{"formula": "Ga-Zn-O in the amorphous phase (Ga:Zn at. ratio 1:2)", "case": "O atom (bonded to 1 Ga and 3 Zn; 2.89 Å from the defect) at interstitial H (charge +1; as a hydroxyl; nearest metals Zn at 2.3 Å, Zn at 2.4 Å, Ga at 2.5 Å, Zn at 2.5 Å and Zn at 2.5 Å)", "xc": "LAK on r2SCAN geometries", "remark": "such values missed their lab check; a learned potential made the glass", "oxygen-17 quadrupolar coupling C_Q [MHz]": -2.19}
{"formula": "amorphous multicomponent oxide with In, Ga and Zn cations in a mole ratio of 3:1:1", "case": "O atom (bonded to 4 In; 2.58 Å from the defect) at an O vacancy holding one H (charge +1; as H on metal; the missing O was bonded to 2 In, 1 Ga and 1 Zn; nearest metals Ga at 1.7 Å, In at 2.2 Å, In at 2.3 Å, Zn at 2.7 Å and Ga at 3.2 Å)", "xc": "r²SCAN", "remark": "such values missed their lab check; a learned potential made the glass; includes a lasting rearrangement of the glass", "oxygen-17 quadrupolar coupling C_Q [MHz]": -2.99, "asymmetry parameter η of the electric field gradient tensor": 0.49}